[r2SCAN+rVV10] GaS (gallium(II) sulfide) (C2/m), (20-1)-oriented surface: IP = 6.09 eV [measured: GaS (P63/mmc): ionisation energy = 6.5 eV]